{"compound": "MgZnSi2N4", "space_group": "P21", "system": "neutral Si-on-N antisite (site 2 of 4), 32-atom cell", "method": "r²SCAN", "total spin magnetic moment of the cell [μ_B]": 1, "highest spin moment of any atom [μ_B]": 0.153}
{"compound": "CN3Nb2V2", "space_group": "P1, No. 1", "system": "Va_N (q = 0) center (next to 2 Nb and 4 V), cell size N_atoms = 32", "method": "GGA-PBE", "DOS within ~0.4 eV of EF [states/eV per atom]": 0.511}
{"compound": "tetrataenite (FeNi)", "system": "(110) surface, thickness t = 3.6 Å", "method": "MACE-MPA-0 (machine-learned potential)", "E_surf [J/m2]": 2.08}
{"compound": "CrO4Ta", "space_group": "I4_1md, No. 109", "system": "(110) surface, thickness t = 9.3 Å", "method": "r²SCAN", "highest spin moment of any atom [μ_B]": 2.374}